First-principles data

According to LDA (VWN), the (101) intermetallic Y3Ru2Ni surface in P4/mmm (slab thickness = 9.6 Å) (remark: doubtful: it includes the strain energy of another functional's geometry) has a surface energy of 1.89 J/m².
At the DFT (PBEsol) level, a (11-20)-oriented surface of Fe5Si (iron silicide) in P-3m1 (slab thickness = 3.9 Å) shows a surface energy of 2.71 J/m².
At the hybrid DFT (HSE06) level, the (100) ZrSbSe surface in Immm (slab thickness = 9.4 Å) (remark: doubtful: it includes the strain energy of another functional's geometry) shows a surface energy of 1.08 J/m².
At the SevenNet-0 (machine-learned potential) level, the (10-10) surface of LiOsF6 in R-3 (4.6 Å film) shows a surface energy of 0.15 J/m².
According to PET-MAD-S 1.6 (machine-learned potential), the (010) intermetallic YPd6Zn5 surface in Cmmm (slab thickness = 6.2 Å) has a surface energy of 1.36 J/m².
According to r²SCAN+SOC, the (001) intermetallic Pd4Au2Cu5 surface in C2/m (slab thickness = 11.6 Å) (remark: doubtful: it includes the strain energy of another functional's geometry) has a surface energy of 1.56 J/m².
At the DFT (r2SCAN) level, the (010) surface of La3SnSb2 in Immm (9.7 Å film) shows a surface energy of 0.56 J/m².
At the MEAM (force field) level, the (10-11) intermetallic CoNi4 surface in R-3m (slab thickness = 8.5 Å) shows a surface energy of 2.01 J/m².
According to DFT (PBEsol), a (100)-oriented surface of Mn2GaGe (manganese gallium germanide) in I4mm (slab thickness = 8.1 Å) (remark: doubtful) has a surface energy of 2.04 J/m².
According to DFT-LDA, a (100)-oriented surface of MgSnN2 (magnesium tin nitride) in Pna21 (slab thickness = 11.8 Å) (remark: doubtful: it includes the strain energy of another functional's geometry) has a surface energy of 1.89 J/m².
At the DFT (r2SCAN) level, the (100) β-rubidium silanide surface (slab thickness = 13.8 Å) shows a surface energy of 0.17 J/m².
At the mBEEF level, the (110) intermetallic NiCu3 surface in P4/mmm (slab thickness = 3.5 Å) (remark: doubtful: it includes the strain energy of another functional's geometry) shows a surface energy of 1.61 J/m².
According to r²SCAN+rVV10, the (100) TiCoGeSi surface in Pmn21 (slab thickness = 7.6 Å) (remark: doubtful: it includes the strain energy of another functional's geometry) has a surface energy of 1.72 J/m².
According to rVV10+SOC, the (001) surface of UTcC2 in Pnma (5.5 Å film) (remark: doubtful: it includes the strain energy of another functional's geometry) has a surface energy of 2.89 J/m².
According to r²SCAN+rVV10+SOC, the (110) surface of TaPtZn2 in P4mm (4.0 Å film) has a surface energy of 2.08 J/m².
According to DFT (PBEsol), the (11-20) surface of Ca3N2 in P-3m1 (7.7 Å film) has a surface energy of 1.02 J/m².